When InSe (rhombohedral, R3m) is measured, the density is 5.59 g/cm³. InSe [Pnnm] was studied in PBEsol, where its density equals 6.301 g/cm³, its mean distance to the nearest neighbour equals 2.646 Å, its lattice constant a equals 4.472 Å, its lattice constant b equals 11.06 Å, its lattice constant c equals 4.132 Å and its mean distance from the Se site to its 3 nearest neighbours equals 2.691 Å.
GaRhLi2 [F-43m] (under biaxial strain of -3% in the (001) plane) was studied in PBEsol, where its density equals 6.090 g/cm³, its mean distance to the nearest neighbour equals 2.550 Å, its shortest distance from Li to its first shell of neighbours equals 2.550 Å, its longest distance from Li to its first shell of neighbours equals 2.550 Å and its strain normal to the (001) plane equals 4.497 %.
Within PBEsol, MoVAl [I4mm] is found to have a density of 6.613 g/cm³, a mean distance to the nearest neighbour of 2.617 Å, a lattice constant a of 3.182 Å, a lattice constant c of 8.624 Å and a mean distance from the V site to its 14 nearest neighbours of 2.838 Å.
Within PBEsol, Pb2Hg6SeSTe6 [R3m] is found to have a density of 7.743 g/cm³, a mean distance to the nearest neighbour of 2.734 Å, a lattice constant a of 8.898 Å, a lattice constant c of 23.41 Å and a mean distance from the Pb site to its 4 nearest neighbours of 3.054 Å.
NiFe2 [Cmmm] was studied in PBE, where its density equals 8.211 g/cm³, its mean distance to the nearest neighbour equals 2.494 Å, its lattice constant a equals 3.491 Å, its lattice constant b equals 10.95 Å and its lattice constant c equals 3.606 Å.
Within PBEsol, Na6SbBi [P-6m2] is found to have a density of 3.285 g/cm³, a mean distance to the nearest neighbour of 3.120 Å, a lattice constant a of 5.359 Å, a lattice constant c of 9.526 Å and a mean distance from the Sb site to its 11 nearest neighbours of 3.309 Å.
Within PBEsol, ordered Ca0.5Sr0.5Hf0.5Zr0.5O3 [F-43m] is found to have a density of 5.936 g/cm³, a mean distance to the nearest neighbour of 2.217 Å, a lattice constant a of 8.204 Å and a mean distance from the Ca site to its 12 nearest neighbours of 2.900 Å.
Within PBE, FeRe2CSn [P4/mmm] (remark: not the ground state) is found to have a density of 13.71 g/cm³, a mean distance to the nearest neighbour of 2.185 Å, a lattice constant a of 4.165 Å, a lattice constant c of 3.905 Å and a mean distance from the Re site to its 2 nearest neighbours of 2.082 Å.